{"compound": "amorphous Si3N4 with 4.3 NH2 and 4.3 NH per nm²", "system": "reaction N-H* + Hf(OtBu)4 → N-Hf(OtBu)3* + tBuOH (Hf(OtBu)4 = tetrakis(tert-butoxo)hafnium) at a full inhibitor layer of acetic acid (bound by AcOH + NH2* → C2H3O2* + NH3; 4.3 per nm²), 1.16 nm² cell, gas at 10 Pa", "method": "transition-state theory on rev-vdW-DF2//r2SCAN+rVV10", "remark": "not checked against measurements; crowded by its periodic images; from a constrained structure, not a true saddle; its edge-sharing tetrahedra may be unusually reactive; one patch of a glass that a learned potential made; the slab has a lower form; with estimated vibrations", "Arrhenius activation energy of the reaction from the adsorbed state (250 °C) [eV]": 2.64, "log10 of the rate constant of the reaction from the adsorbed state in s⁻¹ (250 °C)": -15.4}